First-principles data

Formula	Case	Theory	Remark	Result
amorphous indium-zinc oxide (1:1 In:Zn)	Zn atom (neighbours O at 1.92, 1.94 and 2.03 Å; H at 1.77 Å; nearest metal Zn at 2.73 Å; 1.77 Å from the defect) at an O vacancy holding one H (charge +1; as H on metal; the missing O was bonded to 1 In and 3 Zn; nearest metals Zn at 2.0 Å, In at 2.2 Å, Zn at 2.3 Å, In at 3.0 Å and Zn at 3.1 Å)	r2SCAN ΔSCF	not checked against measurements; a learned potential made the glass; includes a lasting rearrangement of the glass; without the cell's charged background, about 0.2 eV higher per unit of positive charge	Zn 2p binding energy relative to the average for zinc in the defect-free film 0.24 eV
Q³ α-cristobalite SiO2(101) surface (4.9 SiOH nm⁻²)	band of the umbrella of CH3 bonded to Si (2 modes per cell) at the reacting site after the step O-H* + SiMe3(NC4H8) → O-SiMe2(NC4H8)* + CH4, 1.6 nm² per periodic cell	DFT-PBEsol	not checked against measurements; the product may have lower forms; rough, from few k-points	sum of the two in-plane components of the infrared intensity per cell 69 km/mol
H elimination from adsorbed SiHCl3 to adsorbed SiCl3 on Si-terminated IrSi(011) (lattice axes b < a < c) carrying 5.1 F/nm²	slab cell with a surface area of 1.57 nm²	harmonic transition-state theory on r2SCAN+rVV10//rev-vdW-DF2	the same calculation in rev-vdW-DF2 missed its lab check on clean surfaces' barriers; may be too fast, as any rise to the separated fragments isn't counted	lg(k_fwd/s⁻¹) at 200 °C 8.5; lg(k_fwd/s⁻¹) at 300 °C 9.1; lg(k_fwd/s⁻¹) at 400 °C 9.6
gas-phase proton-transfer ligand exchange between RuOF4 and HN(CH3)2 forming RuO(N(CH3)2)F3 + HF	-	ωB97X-D3(BJ)	-	bond length r(Ru–F) (reactant 1, reacting bond) 1.83 Å; Mayer bond order of the first reactant's reacting ruthenium–fluorine bond 0.83; q_Hirshfeld(Ru) in the first reactant 1.00 e; bond distance d(H–N) (reactant 2, reacting bond) 1.01 Å; Mayer bond order of the reacting H-N bond in the second reactant 0.98
OH-terminated amorphous Al2O3 (7.2 OH nm⁻²)	surface O atom (bonded to 2 Al; accepting an H bond from N; 2.3 Å below the adsorbate-free surface's top heavy atom) beside reacted Zr(NEtMe)4 (turned into C12H33N4Zr (with H from the slab, on O)), 0.45 nm⁻² coverage	r2SCAN+rVV10	one small patch, and a learned potential made the glass; the surface is metastable, as it has a lower form; other products may be lower	smallest bonded O–Al distance 1.74 Å; longest O–Al bond 1.77 Å; length of the hydrogen bond accepted from nitrogen, measured between H and the acceptor 1.83 Å
5-atom Nb cluster on β-Si3N4(10-10) with 4.5 NH2 and 4.5 NH per nm²	without surface reaction	r2SCAN+rVV10	this method missed its lab check; rests on an intact structure that is metastable against reacting with the surface; the flat form isn't level	energy of the heaped or upright form relative to the flat-lying form -1.49 eV
amorphous In-Ga-Zn-O (In:Ga:Zn = 1:2:1)	O atom (bonded to 2 In and 2 Ga; 3.96 Å from the defect) at interstitial H (charge +1; as a hydroxyl; nearest metals Ga at 2.4 Å, Zn at 2.6 Å, Ga at 2.7 Å, Ga at 3.3 Å and In at 3.4 Å)	LAK on r2SCAN geometries	such values missed their lab check; a learned potential made the glass	C_Q (e²qQ/h) of ¹⁷O 2.72 MHz
clean Rh(111) surface	F atom (in F5W; bonded to W; F-W 1.85 Å; one of 2 alike) of the adsorbed product of the step WF6 → WF5* + F*, 1.01 nm⁻² coverage	r2SCAN ΔSCF on r2SCAN+rVV10 geometries	not checked against measurements; the product may have lower forms	F 1s binding energy shift relative to F bonded to W in gas-phase WF6 (work function of the adsorbate-free surface added) -3.85 eV; F 1s BE shift, initial-state part (adsorbate-free surface WF added, reference: F bonded to W in gas-phase WF6) -1.13 eV; F 1s BE shift due to final-state effects, referenced to F bound to W in WF6 vapor (WF of the adsorbate-free surface added to the BE) -2.72 eV